{"formula": "AuCu/3C-SiC(001)", "xc": "r2SCAN with HSE06 band edges", "remark": "this method failed its lab check", "Schottky barrier height for electrons [eV]": 0.13, "Schottky barrier height for holes [eV]": 2.09}
{"formula": "In(101) [I4/mmm] on GeS(100) [Pnma]", "xc": "r2SCAN+rVV10", "remark": "this method failed a lab check: work of separation", "work of separation W_sep [J m⁻²]": 0.52}
{"formula": "substitutional N at the SiO2/Si(001) interface, Si site, rough interface model", "case": "1.69·10¹⁴ at./cm²", "xc": "HSE06", "remark": "another sort of site lies lower; energies inside the oxide are probably several eV too high; a lone dopant may differ; an idealized interface; this method failed its lab check", "energy on the substitutional site in the interior of Si relative to the main interface site [eV]": 1.82, "solute energy relative to the main interface site (Si site, second atomic layer on the Si side) [eV]": 0.00, "energy for Si-site substitution in the SiO2 interior with respect to the main interfacial site [eV]": 13.42}
{"formula": "CrSb(10-10) [P63/mmc] on Si3Ge(210) [P-4m2] [diamond structure (310)]", "xc": "r2SCAN+rVV10", "remark": "this method failed a lab check: work of separation", "work of separation W_sep [J m⁻²]": 1.84}
{"formula": "interstitial Cl at the TiN(111)/4H-SiC(0001) interface", "case": "3.05·10¹⁴ at./cm²", "xc": "HSE06", "remark": "the contact is strongly strained; a lone dopant may differ; an idealized interface; the same calculation in r2SCAN failed its lab check on Si and Ge", "interface segregation energy relative to bulk 4H-SiC [eV]": -1.85, "E_seg (relative to bulk TiN) [eV]": -0.65, "partition energy, bulk TiN minus bulk 4H-SiC [eV]": -1.20}
{"formula": "Ni3Mn on amorphous Al2O3", "xc": "r2SCAN", "remark": "a learned potential made the glass", "Φ_m of the separated electrode [eV]": 4.382, "ideal work of separation with unrelaxed surfaces [J m⁻²]": 1.457}
{"formula": "SiGe3 channel with a Si0.9Al0.1O1.95 dielectric", "xc": "r2SCAN with hybrid band edges", "remark": "a learned potential made the glass; this method failed its lab check", "conduction band offset (CBO, Si0.9Al0.1O1.95 minus SiGe3) [eV]": 4.417, "valence band offset (VBO, barrier for holes from SiGe3 into Si0.9Al0.1O1.95) [eV]": 4.084}
{"formula": "YPt2(100) [Fd-3m]/Bi2SiO5(100) [Cmc21] interface", "xc": "r2SCAN+rVV10 with HSE06 band edges", "remark": "this method failed a lab check: a barrier's change between two metals on one substrate", "Schottky barrier height for holes [eV]": 2.68}